GGA-PBEsol run on HfSi3O8 [Immm, orthorhombic] (remark: doubtful: the cell and its end members may not have kept one structure) finished: energy of mixing from SiO2 and HfO2 in the P42/mnm structure = 158.7 meV/atom
GGA-PBE run on hafnium(IV) silicate [I41md, tetragonal] (remark: doubtful: it includes the strain energy of another functional's geometry) finished: energy of mixing from SiO2 and HfO2 in the P42/mnm structure = 160.0 meV/atom